crystal  space group  system  theory  remark  formation energy [eV per atom]  measured
SnP  P63/mmc  started as wurtzite  PET-OMat-S (machine-learned potential)  -  0.05  -
Nb₂O₅ (niobium pentoxide)  I4/mmm, No. 139  -  SevenNet-l3i5+D3(BJ) (machine-learned potential)  -  -2.34  Nb2O5 (phase not stated): formation enthalpy -1905 kJ/mol (298 K)
Sr₂FeAl₃O₈  P2₁, No. 4  -  PBE+U  -  -3.12  -
InGaS₂  R3m, No. 160  -  rVV10  doubtful: it includes the strain energy of another functional's geometry  -0.65  -
Ca2PbBr6  P-3m1  -  LAK  doubtful: it includes the strain energy of another functional's geometry  -2.00  -
Y₂NClI₂  P-4m2, No. 115  -  GGA-PBEsol  -  -1.18  -
Ca₂NCl (calcium nitride chloride)  P-3m1, No. 164  -  PET-MAD-S 1.6+D3(BJ) (machine-learned potential)  -  -1.84  -
Mg₂BiSb₃O₁₂  Cmm2, No. 35  -  r²SCAN  -  -1.81  -
GaB₁₂C₂  R-3m, No. 166  -  PET-OMAD-S (machine-learned potential)  -  -0.01  -
MgZn₃F₈  Immm, No. 71  -  AM05  doubtful: it includes the strain energy of another functional's geometry  -2.51  -
CoNiSn₄  R-3m, No. 166  -  r2SCAN+rVV10  doubtful: it includes the strain energy of another functional's geometry  -0.10  -
AuSi₂Sb₂  C2/c, No. 15  -  r²SCAN  doubtful: it includes the strain energy of another functional's geometry  0.20  -
PtPd₃SiGe₃  Pm, No. 6  -  GGA-PBEsol  doubtful: it includes the strain energy of another functional's geometry  -0.53  -
CsRbHfF6  P3m1  -  PET-MAD-S 1.6 (machine-learned potential)  -  -3.72  -
Mo₄Se₅Te₃  Pm, No. 6  -  GGA-PBEsol  doubtful: it includes the strain energy of another functional's geometry  -0.49  -
Sr₂SnZrO₆  Pmm2, No. 25  -  SevenNet-0 (machine-learned potential)  -  -2.73  -
ScB₃N₄  P-6m2, No. 187  -  LDA  doubtful: it includes the strain energy of another functional's geometry  -0.28  -
fluorite-type tin dioxide  -  -  GGA-PBEsol  -  -1.56  SnO2 (tetragonal, P42/mnm): formation enthalpy -580.7 kJ/mol (298 K)
SnSiO₄  P-42₁m, No. 113  -  GGA-PBE  -  -2.02  -
InAsO₄ (indium arsenate)  P3₁21, No. 152  -  PBE+D3(BJ)  doubtful: it includes the strain energy of another functional's geometry  -1.20  InAsO4 (phase not stated): formation enthalpy -233.8 kcal/mol (298 K)
Lu₆AuCd  Pm-3, No. 200  -  PET-MAD-S 1.6 (machine-learned potential)  -  -0.19  -
thortveitite-type Mg2As2O7  C2/m  -  SevenNet-0 (machine-learned potential)  -  -1.88  -
Co3NiGeSi3  R3  -  MACE-MPA-0 (machine-learned potential)  -  -0.47  -
TaMoSSe₃  P3m1, No. 156  -  rSCAN  doubtful: it includes the strain energy of another functional's geometry  -0.88  -